DFT results

ωB97M-V without VV10//ωB97X-D3(BJ) run on gaseous IrCp2, name: bis(cyclopentadienyl)iridium (remark: not checked against measurements) finished: average static electronic dipole polarizability = 21.4 Å3
ωB97M-V without VV10//ωB97X-D3(BJ) run on gaseous Zn(NEt2), name: (diethylamido)zinc (remark: not checked against measurements) finished: average static electronic dipole polarizability = 14.3 Å3